{"compound": "D019 Fe3Ga", "space_group": "P63/mmc", "system": "Al substituting for Ga, 1 in 6", "method": "PBEsol", "density of states within about 0.4 eV of the Fermi level [states/eV per atom]": 0.786, "spin polarisation near the Fermi level [%]": -10.84, "net spin moment of the cell [μB]": 38.07, "largest spin moment on one atom [μB]": 2.144}
{"compound": "trigonal Te", "space_group": "P3121", "system": "(0001) surface, 9.9 Å film", "experiment": "bulk Te (hexagonal, P3121): band gap = 0.33 eV", "method": "HSE06", "calculated band gap [eV]": 0.00}